Computed values

compound; case; functional; substitution energy [eV]
fcc Pt; substitutional Pd dopant, 1 in 27; PET-OMat-S (machine-learned potential); -0.1